Computed values

* Mo(110), with half a layer of O in threefold hollows (2×1), C atom (in C12H10Co2O6; bonded to H, C and 2 Co) of reacted dicobalt hexacarbonyl tert-butylacetylene (rearranged), coverage 0.55 per nm²: PBEsol ΔSCF on r2SCAN+rVV10 geometries (remark: its lab check passed, but had no case like this; other products may be lower) C 1s binding energy (referenced to the Fermi level, calibrated to one measured line) 284.24 eV
* GaMe3 adsorbed on bare diamond(100), with symmetric dimers (2×1), coverage 0.99 per nm², intact: r2SCAN+rVV10 (remark: partly dissociated, with a bond stretched by over 18%; at best metastable, as a reacted form is lower in r2SCAN+rVV10) surface deformation energy 3.37 eV, adsorbate deformation energy 4.48 eV, ΔE_int of the deformed adsorbate and slab -11.02 eV, nonlocal vdW term of the adsorption energy -0.60 eV
* OsSi (space group Pm-3m, cubic), free-standing (110) slab, 3.95 nm thick,, 19 atomic layers, 300 K, current along [1-10]: PBEsol + non-self-consistent spin-orbit coupling on rescaled r2SCAN geometries (remark: not checked against measurements) ballistic conductance per unit width 14.2 G₀/nm, area-specific ballistic conductance G_bal/A 0.279 ×10¹⁵ S/m², ratio of ballistic conductance per cross-sectional area to that of the bulk 0.816, relative conductivity σ/σ_bulk (constant-τ approximation, same τ for both) 0.507
* wurtzite ZnS alloyed with Cd at 4.17% of the cation sites, stress-free, one quasi-random Zn46Cd2S48 cell: LDA (remark: not checked against measurements) lattice constant a 3.752 Å, c lattice parameter 6.164 Å
* clean (100)-oriented TiN surface, C atom (bonded to 3 H and B, and to Ti of the surface; one of 2 alike) of intact adsorbed BMe3, coverage 0.86 per nm²: r2SCAN on r2SCAN+rVV10 geometries (remark: the hole is probably overscreened in this small cell) Bader atomic charge q(C) in the core-hole final state, hole charge counted -1.40 e, core-hole-induced increase in the adsorbate's Bader electron count (overestimates CT) 0.35
* c-Si, Co-Ga pair (Co_i–Ga_Si), charge 0, spin 1, about C3v symmetry, nucleus: Si with 4 Si at 2.36 to 2.39 Å and 1 Co at 2.75 Å, 2.75 Å from the atom with the most spin, mean of 3 alike: r2SCAN on HSE06 geometries (remark: the isotropic part lacks core polarization) isotropic HFCC of ²⁹Si -9.09 MHz, axial component b of the ²⁹Si hyperfine tensor (A∥ = a + 2b) -0.95 MHz
* monoclinic ZrO2 (space group P2_1/c, monoclinic), Ge-Ge pair (Ge_Zr–Ge_Zr), charge 0, atom: Ge with 5 O at 1.83 to 1.95 Å, part of the defect: HSE06 ΔSCF on r2SCAN geometries (remark: such values missed their lab check) Ge 2p binding energy minus that of germanium substituting for zirconium in charge state 0 0.04 eV
* amorphous phase of In-Ga-Zn-O with 3:2:1 cation stoichiometry, In atom (bonded to 6 O at 2.10 to 2.43 Å), defect-free, quenched sample 6: LAK on r2SCAN geometries (remark: such values missed their lab check, which had only other elements; a learned potential made the glass; the sign means little, as η is near 1) C_Q(¹¹⁵In) 222 MHz